r²SCAN+D3(BJ)-ATM predicts that MgAl<sub>2</sub>S<sub>4</sub> (P-42m, no. 111) has a formation enthalpy of -1.4 eV atom⁻¹.
AM05 predicts that Au2AgZn (P4/mmm) has a formation enthalpy of -0.2 eV atom⁻¹.
HSE06 hybrid DFT gives Mg<sub>4</sub>ZnTe<sub>5</sub> (R3m, no. 160) a formation enthalpy of -0.9 eV atom⁻¹.
MACE-MPA-0 (machine-learned potential) gives Ti<sub>2</sub>TaMo<sub>2</sub> (R-3m, no. 166) a formation enthalpy of -0.1 eV atom⁻¹.
DFT (PBEsol) predicts that NbAl (P21/m) has a formation enthalpy of -0.3 eV atom⁻¹.
DFT-LDA gives BaSnO<sub>3</sub> (Pnma, no. 62) (remark: doubtful: it includes the strain energy of another functional's geometry) a formation enthalpy of -2.4 eV atom⁻¹.
HSE06 hybrid DFT gives Mg3CdO4 (P4/nmm) a formation enthalpy of -2.3 eV atom⁻¹.
HSE06 hybrid DFT predicts that dolomite-type CdMgC<sub>2</sub>O<sub>6</sub> (R-3, no. 148) has a formation enthalpy of -1.8 eV atom⁻¹.